Simulation summary

baddeleyite-type HfO₂, N incorporated on the O sublattice, 3-coordinate O site, mean O–Hf bond length 2.08 Å, spin-only moments 0 μB (charge +3) and 1 μB (charge +2), charge +3 in a higher-lying local minimum | DD-r2SCAN (remark: one charge is never the lowest (negative U); a lower electronic state was found; such values missed their lab check) | FWHM at 0 K of the luminescence from electron capture by a centre of charge +3 0.61 eV